compound	symmetry	functional	result
BaCuF6	#2	r2SCAN meta-GGA	abs(CQ) for Cu 73.1 MHz; highest nuclear quadrupole resonance frequency of copper 36.6 MHz
BiCoPa2O8	#82	r²SCAN+U	abs(CQ) for Co 178 MHz; highest nuclear quadrupole resonance frequency of cobalt 38.1 MHz
ZrTaCo2Ir2Zn2	#115	r2SCAN meta-GGA	abs(CQ) for Co 5.62 MHz; highest nuclear quadrupole resonance frequency of cobalt 1.14 MHz
TiPd9Zn2	P4/mmm	r2SCAN meta-GGA	abs(CQ) for Zn 1.06 MHz; highest nuclear quadrupole resonance frequency of zinc 0.318 MHz
SrGa2I8	#12	r²SCAN+rVV10	abs(CQ) for Ga 11.2 MHz; highest nuclear quadrupole resonance frequency of gallium 5.61 MHz
Na2CuCrF7	Pnma	r²SCAN+U	abs(CQ) for Cr 5.07 MHz; highest nuclear quadrupole resonance frequency of chromium 2.60 MHz
anti-CdCl2-type Cs2O	-	r²SCAN+rVV10	abs(CQ) for O 0.157 MHz; highest nuclear quadrupole resonance frequency of oxygen 0.047 MHz
BaPdAgAu	#160	r2SCAN meta-GGA	abs(CQ) for Pd 164 MHz; highest nuclear quadrupole resonance frequency of palladium 49.3 MHz; electric field gradient Vzz at Ag 12.7 ×10²¹ V/m²; η of the EFG at Ag 0.00
Ca2PdAl3	#194	r2SCAN meta-GGA	abs(CQ) for Pd 11.7 MHz; highest nuclear quadrupole resonance frequency of palladium 3.51 MHz; electric field gradient Vzz at Al -1.21 ×10²¹ V/m²; η of the EFG at Al 0.45; abs(CQ) for Al 4.29 MHz; highest nuclear quadrupole resonance frequency of aluminum 1.24 MHz
Ta2NbIn	#123	r2SCAN meta-GGA	abs(CQ) for Nb 78.0 MHz; highest nuclear quadrupole resonance frequency of niobium 13.0 MHz; electric field gradient Vzz at In -5.46 ×10²¹ V/m²; η of the EFG at In 0.00; abs(CQ) for In 102 MHz; highest nuclear quadrupole resonance frequency of indium 17.0 MHz
Ca2Mg(NO3)6·12H2O	R-3	r²SCAN+rVV10	abs(CQ) for Mg 3.53 MHz; highest nuclear quadrupole resonance frequency of magnesium 1.06 MHz; electric field gradient Vzz at N 0.43 ×10²¹ V/m²; η of the EFG at N 0.84; abs(CQ) for N 0.212 MHz; highest nuclear quadrupole resonance frequency of nitrogen 0.203 MHz
Ba2InSbS5	Cmc21	r²SCAN+rVV10	abs(CQ) for Sb 229 MHz; highest nuclear quadrupole resonance frequency of antimony 68.6 MHz
Zr6CrBi2	#189	r2SCAN meta-GGA	abs(CQ) for Bi 50.1 MHz; highest nuclear quadrupole resonance frequency of bismuth 8.34 MHz
Co3MnN4	I-42m	r2SCAN meta-GGA	abs(CQ) for N 0.268 MHz; highest nuclear quadrupole resonance frequency of nitrogen 0.218 MHz
VB	#62	r2SCAN meta-GGA	abs(CQ) for B 0.187 MHz; highest nuclear quadrupole resonance frequency of boron 0.098 MHz
Ba3AlSe4Cl	#62	r²SCAN+rVV10	abs(CQ) for Cl 4.94 MHz; highest nuclear quadrupole resonance frequency of chlorine 2.77 MHz